formula  symmetry  theory  offset of the lowest direct gap above the band gap calculated with DD-RSH-CAM [eV]
rubidium lead bromide  Cmcm  DD-RSH-CAM with spin-orbit coupling  0.10
β-ZnP2  P21/c  DD-RSH-CAM with spin-orbit coupling  0.00
Na₂KRb₃P₂  P4̄m2  DD-RSH-CAM with spin-orbit coupling  0.15
chalcopyrite magnesium silicon phosphide  -  DD-RSH-CAM  0.00
Sr2PI  R-3m  DD-RSH-CAM with spin-orbit coupling  0.15
Ag₄AsO₄Cl  I4̄  DD-RSH-CAM with spin-orbit coupling  0.06
AlInCl₄  Pnma  DD-RSH-CAM with spin-orbit coupling  0.05
zinc thioaluminate  I4̄2m  DD-RSH-CAM with spin-orbit coupling  0.00
SrKCl₃  R3c  DD-RSH-CAM with spin-orbit coupling  0.00
rubidium tin bromide  R3c  DD-RSH-CAM with spin-orbit coupling  0.02
Sr₂CsBr₅  I4/mcm  DD-RSH-CAM with spin-orbit coupling  0.00
Rb₅S₂Cl  P2₁/c  DD-RSH-CAM with spin-orbit coupling  0.02